## a-InGaZnO₄ model prepared by cooling at 270 K/ps, Zn atom (bonded to 4 O at 1.91 to 2.03 Å), sample 2, generated by quenching, no defect introduced
r2SCAN with semicore states results
remark: such values missed their lab check; a learned potential made the glass
quadrupole coupling C_Q of ⁶⁷Zn: 16.8 MHz